First-principles data

Si(111) with one H bonded to every outermost Si atom, etch step (*Si)GeH(OH)2 + HF(g) → *SiH + GeHF(OH)2(g) (HF breaking the last Ge-Si back bond), 1.15 nm² surface cell
functional: ωB97M-V//r²SCAN+rVV10
remark: r2SCAN+rVV10 missed its lab check on barriers
Ea from the adsorbed state: 2.11 eV
transition state energy with respect to the separated reactants: 1.62 eV
reverse reaction barrier with the products still adsorbed: 2.13 eV

HfO₂(001) (monoclinic phase, bare surface), etch step *HfCl + HCl(g) → *HfCl-Cl + H (on 1 O) (HCl splitting its H-Cl bond; once the site has reacted with 1 HCl), 1.06 nm² surface cell
functional: r²SCAN+rVV10
remark: the surface is metastable, as it has a lower form
Bader charge of the reacting Hf atom in the activated complex: 2.61 e
Bader charge of the reacting O atom in the activated complex: -1.28 e
Bader charge of the reacting Cl atom in the activated complex: -0.53 e
Bader charge of the reacting H atom in the activated complex: 0.47 e

Ru₂Al₃ in I4/mmm, randomly located aluminum vacancy defects (V_Al), c = 3.0/100 per lattice site, or 5% relative to Al sites only
functional: r²SCAN on PBEsol geometries
rough proportion of the projected density of states (PDOS) at the Fermi energy due to aluminum: 5 %
rough proportion of the projected density of states (PDOS) at the Fermi energy due to ruthenium: 95 %

Mo(110) (clean surface), trichloro(propyl)silane adsorbed, A = 1.12 nm², P = 10 Pa
functional: transition-state theory on r²SCAN+rVV10
base-10 logarithm of the equilibrium fractional coverage of the intact adsorbate at 250 °C, without reactions: -4.2

the gas-phase dissociation GeCl3(NHtBu) → GeCl3 + NHtBu
functional: B2GP-PLYP-D3(BJ)//ωB97X-D3(BJ)
remark: not checked against measurements
dissociation energy at 0 K: 3.46 eV

amorphous InGaZnO4 of low density (5.53 g/cm³), O atom (bonded to 1 In, 1 Ga and 1 Zn; 3.34 Å from the defect) at interstitial H (charge -1; as H on metal; nearest metals In at 1.8 Å, In at 2.1 Å, Zn at 2.9 Å, In at 3.4 Å and In at 3.5 Å)
functional: r²SCAN
remark: such values missed their lab check; a learned potential made the glass; usually not the lowest form at this charge
¹⁷O quadrupolar coupling constant C_Q: 5.24 MHz
quadrupolar asymmetry: 0.46

MoSi2 in I4/mmm, jump of one host Mo atom into a neighboring Mo vacancy, 3.2 Å jump with fractional vector 0, -1, 0
functional: PBEsol + a wind-force scattering model
remark: the same calculation in r2SCAN missed its lab check; the scattering model may not suit this case; may be far off, as the crystal has few carriers; its sign is often wrong in transition metals
electron-wind coefficient K = Z*_wind ρ for current along the jump (negative for a push along the electron flow): -2187 μΩ cm

calcium-doped ZrO₂, monoclinic P21/c polymorph, 3.12% cation-site substitution, 1.56% of O sites vacant as compensation, coherent with the (001) plane of the polar phase at +1% biaxial strain, in its own most stable orientation, one SQS supercell (Zr₃₁CaO₆₃)
functional: r²SCAN+rVV10
remark: not checked against measurements
calculated electronic band gap (counting any defect levels): 4.12 eV

reaction TiCpCl3* → TiCl3* + (Cp)* on Si-terminated C54-TiSi2(111) precovered with 8.8 Cl per nm², surface cell area 1.36 nm²
functional: rev-vdW-DF2
remark: this method missed its lab check on clean surfaces' barriers; the surface itself rearranges; the layer rearranges into a lower form than its reference; counts from the reactant's rearranged layer; the top may be too high, as its layer is in a higher form than the reactant's; the search may have missed a lower arrangement of the layer; may include a further rebuilding of the surface; a lower path may have been missed; only an estimate, as no saddle converged
forward activation barrier from the adsorbed reactant: 3.83 eV

hafnium mononitride in Fm-3m, molybdenum diffusion by exchange with a vacancy, substituting for Hf, as a complex with a vacant Hf site
functional: optB86b-vdW on r²SCAN geometries
remark: the same calculation in r2SCAN missed its lab check
activation energy of diffusion at a fixed vacancy concentration: 4.22 eV

isolated neutral Mg–Ru diatomic system, lowest state found, φ defined by V(r) = (Z_1Z_2e²/4πε_0r)φ(r)
functional: scalar-relativistic r²SCAN
remark: not checked against measurements
screening function at an interatomic distance of 0.5 Å: 0.0675
screening function at an interatomic distance of 0.6 Å: 0.0453
screening function at an interatomic distance of 0.7 Å: 0.0319
screening function at an interatomic distance of 0.8 Å: 0.0232
screening function at an interatomic distance of 0.9 Å: 0.0168
screening function at an interatomic distance of 1 Å: 0.0120

yttrium-doped Hf₀.₅Zr₀.₅O₂ in the polar Pca2_1 phase, Y on 6.25% of cation sites with compensating V_O on 1.56% of O sites, (111) epitaxial film, biaxial strain of -2%, alloy modelled by one Hf₁₅Zr₁₅Y₂O₆₃ SQS, spatially uniform switching where the spacer layers turn polar and the polar layers turn into spacers
functional: PBEsol
remark: not checked against measurements
ΔEsw (switching barrier): 42.0 meV per formula unit
ΔE between final and initial polarization states, E_final − E_initial, with dopants kept on their original sites: 20.1 meV per formula unit
half of the polarisation reversal 2P_s along the c-axis: 53.0 μC/cm2